Task: estimate the GGA-PBEsol result for Si3N4 (space group P63/m) (β-Si3N4-type structure, in uniaxial strain normal to (10-10), lateral lattice held) (remark: past the peak, where the crystal may have given way).
Answer: true tensile stress (at 20.5% tensile strain) 46.7 GPa